r2SCAN+rVV10 predicts that NH on S's site in free-standing monolayer 1T-HfS2 has a thermodynamically stable charge state with the Fermi level at mid-gap of 0.00 e. r2SCAN + T-matrix and Boltzmann transport gives C on Sn's site in rutile SnO2 (P42/mnm) (neutral, C relaxed off the site, like an interstitial beside a vacancy, 1e20 defects/cm³) (remark: this method missed its lab check) an average rate of phonon scattering by defects at 1.5 THz from bond-stiffness changes alone of 8.1 ns⁻¹, an average rate of phonon scattering by defects at 2 THz from bond-stiffness changes alone of 38 ns⁻¹, an average rate of phonon scattering by defects at 3 THz from bond-stiffness changes alone of 180 ns⁻¹, an average rate of phonon scattering by defects at 4 THz from bond-stiffness changes alone of 140 ns⁻¹, an average rate of phonon scattering by defects at 6 THz from bond-stiffness changes alone of 190 ns⁻¹ and an average rate of phonon scattering by defects at 8 THz from bond-stiffness changes alone of 130 ns⁻¹. rev-vdW-DF2//r2SCAN+rVV10 predicts that H-adsorbed diamond(100) (θ = 19.8 H/nm², clean starting surface: 2×1, symmetric dimers) (simulation cell with a 1.01 nm² cross-section parallel to the surface) (remark: a rebuilt layer, which a real surface needn't reach; r2SCAN+rVV10 missed its lab check on level shifts; r2SCAN+rVV10's magnetism here may be an artefact) has a ΔE_vac vs. the unmodified surface (referenced to the potential deep in the slab) of -2.76 eV. r2SCAN-D4/SMD//B3LYP-D4 gives the aqueous cleavage of the Si-H bond of Si(OSiH3)3-H (a cluster model of silicon's native oxide) by OH⁻ with N(CH3)4⁺ (3 further explicit waters, etchant at 1 mol/L, its parts already together, associative path) (remark: this method missed its lab check; the change with temperature is unreliable) a log10 of the pseudo-first-order Eyring rate constant per bond in s⁻¹ at 80 °C and 1 mol/L preassociated etchant of 4.7. r²SCAN gives the exchange of a host Al atom with a neighboring Al vacancy in Os2Al3 (I4/mmm) (migration path within the Al 4e sublattice, length 2.68 Å, fractional vector [-0.5, -0.5, 0.11]) (remark: not checked against measurements) a forward hop barrier of 0.99 eV. LAK on r2SCAN geometries gives a Ga atom (bonded to 4 O; 3.76 Å from the defect) at interstitial H (charge -1; as a hydroxyl; nearest metals Ga at 2.4 Å, Zn at 2.7 Å, Ga at 2.9 Å, In at 3.1 Å and In at 3.2 Å) in amorphous In-Ga-Zn oxide (In:Ga:Zn = 1:3:2) (remark: such values missed their lab check; a learned potential made the glass; metals trap two of the electrons, and in HSE06 such forms are almost never as stable as charge +1; includes a lasting rearrangement of the glass) a ⁷¹Ga quadrupole coupling constant (C_Q) of -13.2 MHz. ωB97X-D3(BJ) predicts that the homogeneous gas reaction in which SiCl(CH3)3 and AlH3 swap ligands to yield SiH(CH3)3 and AlH2Cl has a ΔS of reaction at 1 bar and 298 K of 14.8 J/(mol K) and a zero-point energy correction to the reaction enthalpy of 6.4 kJ/mol. HSE06 (relaxed in HSE06) predicts that interstitial O in amorphous In-Ga-Zn oxide (In:Ga:Zn = 3:1:1) (at a site where it rests at charge 0 as a peroxide ion, with O bonded to In at 2.16 Å, In at 2.26 Å, In at 2.42 Å, and O bonded to In at 2.23 Å, In at 2.30 Å, In at 2.35 Å) (remark: a learned potential made the glass; not checked against measurements, and a related check on crystals missed; the RPA puts such levels lower in energy; one site in one model) has an E_CBM - E(0/2−) of 0.43 eV. LAK on r2SCAN geometries gives an O atom (bonded to 1 In, 1 Ga and 2 Zn; 2.73 Å from the defect) at interstitial H (charge -1; as a hydroxyl; nearest metals Zn at 2.3 Å, In at 2.5 Å, In at 2.6 Å, In at 2.7 Å and In at 2.9 Å) in melt-quenched amorphous InGaZnO4 (quench rate 270 K/ps) (remark: such values missed their lab check; a learned potential made the glass; metals trap two of the electrons, and in HSE06 such forms are almost never as stable as charge +1) an electric quadrupole coupling constant C_Q of the O-17 nucleus of -4.18 MHz. ωB97M-V//ωB97X-D3(BJ) predicts that gaseous MoOCl(OMe) (name: chloro(methoxo)oxomolybdenum) has a multiplicity of the most stable spin state of 3. r2SCAN+rVV10 predicts that a full inhibitor layer of pyridine (bound by pyridine → pyridine*) on native oxide of Co metal (wurtzite CoO(0001) model, 5.7 bridging OH groups per nm²) (1.40 nm² periodic slab, molecular surface concentration 2.8 nm⁻²) (remark: this method missed its lab check on layers' densities and losses; this layer may not form) has an average ΔE of reaction per molecule of -1.19 eV. r2SCAN+rVV10 predicts that a single rhodium adatom on bare TiN(111) ending in Ti (not reacted with the substrate) (remark: this method missed its lab check; the program warned about an electronic state; the slab's magnetism may be an artefact) has an adsorption energy relative to the isolated gas-phase atom (positive = exothermic) of 6.17 eV. r2SCAN+rVV10 predicts that polar orthorhombic HfO2 (space group 29) with cation-site Co at 6.25% and compensating O vacancies on 3.12% of the O sublattice (stress-free cell, one SQS of composition Hf30Co2O62, uniform +P to -P reversal, polar ↔ spacer layers) (remark: this method missed its lab check; real films switch at far lower fields) has a forward intrinsic coercive field (maximum-slope estimate from the switching path) of 13.6 MV/cm and an intrinsic switching field from the maximum slope of the energy path, backward of 9.5 MV/cm. r2SCAN-D4/SMD//B3LYP-D4 gives the H3PO4-facilitated reaction of water with Si(SiH3)F2-SiH3 (a silicon cluster model) that breaks the Si–Si bond in aqueous solution (3 added explicit waters, c(etchant) = 1 mol/L, along the associative path) (remark: this method missed its lab check) a ΔG‡(25 °C, largest rise from reactants or any earlier minimum) of 80.8 kJ/mol and a log10 of the reaction rate per bond in 1/s from the Eyring equation at 25 °C with 1 M etchant of -1.4. r2SCAN+rVV10 predicts that one H2 molecule in amorphous-phase Ta2O5 (guest stationary in the most stable position of one cell, its centre 2.59 Å from the nearest atom of the empty glass, nearest guest–host pair H–O at 2.36 Å) (remark: a learned potential made the glass) has a sum of the net Bader charges of the molecule's atoms of 0.01 e, an intramolecular bond distance of 0.746 angstrom, a max. glass-atom displacement of 0.06 angstrom and a deformation energy of the glass of 0.01 eV. RPBE gives a single Mo adatom on 1 ML pseudomorphic Mo/W(110) (remark: not checked against measurements; the added element's arrangement is assumed) a hopping diffusion barrier E_hop along the lowest-barrier direction of 0.601 eV.